Simulation summary

| Compound | Space group | Case | Functional | Calculated E_gap [eV] | experiment |
|---|---|---|---|---|---|
| orthorhombic KNaC2(010) | Pnma, orthorhombic | film thickness 5.4 Å | HSE06 | 4.11 | - |
| rhombohedral copper disulphide(10-10) | R-3m, rhombohedral | film thickness 8.4 Å | HISS | 0.00 | bulk CuS2 (pyrite, Pa-3): band gap = 0 eV (a metal, no gap) |